| compound | symmetry | functional | result |
|---|---|---|---|
| La$_2$Cu$_2$O$_2$SeS | P4mm, No. 99 | DFT-r2SCAN | powder d$_{eff}$ 1.27 pm/V; largest nonlinear optical coefficient d with fundamental and second harmonic polarised in the same direction 1.52 pm/V; Miller's delta 0.006 pm/V |
| hafnium zirconium oxide HfZrO$_4$ | P2$_1$, No. 4 | DFT-r2SCAN | powder d$_{eff}$ 4.51 pm/V; largest nonlinear optical coefficient d with fundamental and second harmonic polarised in the same direction 8.30 pm/V; Miller's delta 0.078 pm/V |
| BaSc$_2$O(BO$_3$)$_2$ | R32, No. 155 | DFT-r2SCAN | powder d$_{eff}$ 1.90 pm/V; largest nonlinear optical coefficient d with fundamental and second harmonic polarised in the same direction 2.75 pm/V; Miller's delta 0.433 pm/V |
| magnesium cadmium telluride MgCdTe$_2$ | I$\bar{4}$2d, No. 122 | DFT-r2SCAN | powder d$_{eff}$ 24.0 pm/V; largest nonlinear optical coefficient d with fundamental and second harmonic polarised in the same direction 32.8 pm/V; Miller's delta 0.191 pm/V |
| CdAlSbTe | R3m, No. 160 | DFT-r2SCAN | powder d$_{eff}$ 57.9 pm/V; largest nonlinear optical coefficient d with fundamental and second harmonic polarised in the same direction 86.7 pm/V; Miller's delta 0.115 pm/V |
| CdAlAsSe | R3m, No. 160 | DFT-r2SCAN | powder d$_{eff}$ 26.7 pm/V; largest nonlinear optical coefficient d with fundamental and second harmonic polarised in the same direction 41.0 pm/V; Miller's delta 0.101 pm/V |
| WMo2S6 | P-6m2 | DFT-r2SCAN | powder d$_{eff}$ 4.60 pm/V; largest nonlinear optical coefficient d with fundamental and second harmonic polarised in the same direction 6.67 pm/V; Miller's delta 0.005 pm/V |
| Cu$_2$CdSiTe$_2$S$_2$ | C2, No. 5 | DFT-r2SCAN | powder d$_{eff}$ 48.5 pm/V; largest nonlinear optical coefficient d with fundamental and second harmonic polarised in the same direction 84.7 pm/V; Miller's delta 0.104 pm/V |
| Mg$_4$TeSe$_2$S | P$\bar{4}$m2, No. 115 | DFT-r2SCAN | powder d$_{eff}$ 3.29 pm/V; largest nonlinear optical coefficient d with fundamental and second harmonic polarised in the same direction 4.50 pm/V; Miller's delta 0.085 pm/V |
| Ag$_2$AsPSe$_4$ | P1, No. 1 | DFT-r2SCAN | powder d$_{eff}$ 50.5 pm/V; largest nonlinear optical coefficient d with fundamental and second harmonic polarised in the same direction 81.0 pm/V; Miller's delta 0.140 pm/V |
| magnesium beryllium telluride MgBeTe$_2$ | I$\bar{4}$2d, No. 122 | DFT-r2SCAN | powder d$_{eff}$ 8.86 pm/V; largest nonlinear optical coefficient d with fundamental and second harmonic polarised in the same direction 12.1 pm/V; Miller's delta 0.072 pm/V |
| copper niobium oxide CuNbO$_3$ | P2$_1$/c, No. 14 | DFT-r2SCAN | powder d$_{eff}$ 0.00 pm/V; largest nonlinear optical coefficient d with fundamental and second harmonic polarised in the same direction 0.00 pm/V |
| Cu(C$_4$H$_4$N$_2$)(SCN) | P2$_1$, No. 4 | DFT-r2SCAN | powder d$_{eff}$ 11.6 pm/V; largest nonlinear optical coefficient d with fundamental and second harmonic polarised in the same direction 21.7 pm/V; Miller's delta 0.530 pm/V |
| Cd$_8$Te$_7$Se | F$\bar{4}$3m, No. 216 | DFT-r2SCAN | powder d$_{eff}$ 55.3 pm/V; largest nonlinear optical coefficient d with fundamental and second harmonic polarised in the same direction 75.5 pm/V; refr. index 2.725; Miller's delta 0.209 pm/V |
| RbSb(SO$_4$)F$_2$ | Pna2$_1$, No. 33 | DFT-r2SCAN | powder d$_{eff}$ 0.44 pm/V; largest nonlinear optical coefficient d with fundamental and second harmonic polarised in the same direction 0.77 pm/V; Miller's delta 0.097 pm/V |
| strontium gallium oxide SrGa$_2$O$_4$ | P2$_1$, No. 4 | DFT-r2SCAN | powder d$_{eff}$ 0.46 pm/V; largest nonlinear optical coefficient d with fundamental and second harmonic polarised in the same direction 0.74 pm/V; Miller's delta 0.045 pm/V |
| BiO(IO$_3$) | Pca2$_1$, No. 29 | DFT-r2SCAN | powder d$_{eff}$ 9.27 pm/V; largest nonlinear optical coefficient d with fundamental and second harmonic polarised in the same direction 15.9 pm/V; Miller's delta 0.113 pm/V |
| lead zirconium titanium oxide Pb$_2$ZrTiO$_6$ | P4mm, No. 99 | DFT-r2SCAN | powder d$_{eff}$ 12.0 pm/V; largest nonlinear optical coefficient d with fundamental and second harmonic polarised in the same direction 14.1 pm/V; Miller's delta 0.101 pm/V |
| Ba$_3$Sr$_3$As$_4$P$_2$ | P$\bar{6}$2m, No. 189 | DFT-r2SCAN | powder d$_{eff}$ 8.80 pm/V; largest nonlinear optical coefficient d with fundamental and second harmonic polarised in the same direction 12.8 pm/V; Miller's delta 0.038 pm/V |
| CuGa$_3$P$_2$Se$_2$ | P$\bar{4}$m2, No. 115 | DFT-r2SCAN | powder d$_{eff}$ 49.5 pm/V; largest nonlinear optical coefficient d with fundamental and second harmonic polarised in the same direction 67.6 pm/V; Miller's delta 0.083 pm/V |
| YInS2 | R3m | DFT-r2SCAN | powder d$_{eff}$ 18.1 pm/V; largest nonlinear optical coefficient d with fundamental and second harmonic polarised in the same direction 26.1 pm/V; Miller's delta 0.053 pm/V |
| ZnIn$_2$GeO$_6$ | R3, No. 146 | DFT-r2SCAN | powder d$_{eff}$ 1.62 pm/V; largest nonlinear optical coefficient d with fundamental and second harmonic polarised in the same direction 2.40 pm/V; Miller's delta 0.045 pm/V |
| wurtzstannite Cu$_2$CdGeS$_4$ | - | DFT-r2SCAN | powder d$_{eff}$ 15.7 pm/V; largest nonlinear optical coefficient d with fundamental and second harmonic polarised in the same direction 33.7 pm/V; Miller's delta 0.050 pm/V |
| CaZnOS | Cmc21 | DFT-r2SCAN | powder d$_{eff}$ 1.15 pm/V; largest nonlinear optical coefficient d with fundamental and second harmonic polarised in the same direction 2.51 pm/V; Miller's delta 0.032 pm/V |